DFT results

Me3In adsorbed on clean Cu(110) (coverage 0.93 per nm², reacted: split into InCH3 (on Cu) and 2 × CH3 (on Cu), 2 In-C bonds opened) was studied in r²SCAN+rVV10, where its non-local dispersion part of the adsorption energy equals -0.56 eV.
ZrCp(NMe2)3 adsorbed on fluorinated rutile SnO2(110), with 4.7 terminal F and 4.7 bridging F per nm² (associative (non-dissociative) adsorption at 0.78 nm⁻²) was studied in r²SCAN+rVV10 (remark: the gap nearly closes, so it's sensitive to the cell and method; a lower structure may have been missed; at best metastable, as a reacted form is lower in r2SCAN+rVV10), where its non-local dispersion part of the adsorption energy equals -0.81 eV.